{"compound": "GeSi3Sn2", "space_group": "Imm2", "method": "PBEsol", "bulk modulus [GPa]": 68}
{"compound": "Ca2CrO8W", "space_group": "I-4m2", "method": "RPBE", "bulk modulus [GPa]": 66}
{"compound": "Co12MoNbTa2", "space_group": "Imm2", "method": "MACE-MPA-0 (machine-learned potential)", "bulk modulus [GPa]": 233}
{"compound": "ordered GaAl0.75In0.25O3", "space_group": "R3", "method": "MACE-MPA-0 (machine-learned potential)", "bulk modulus [GPa]": 201}